Calculated properties

Crystal & Space group & Case & Theory & Principal ¹³C hyperfine coupling constant of smallest magnitude [MHz] & A(¹³C) principal value (second largest in magnitude) [MHz] & Largest-magnitude principal value of the ¹³C hyperfine tensor [MHz] & Core-polarization correction to the ¹³C Fermi-contact hyperfine coupling [MHz] \\
\hline
cubic C & Fd-3m, #227 & ruthenium on a lattice site (Ru_{C}), charge +1, spin 1/2, about D2d symmetry, nucleus: C with 4 C at 1.51 to 1.56 Å, 2.58 Å from the atom with the most spin, mean of 8 alike & HSE06 & 5.44 & 5.64 & 9.96 & -0.61 \\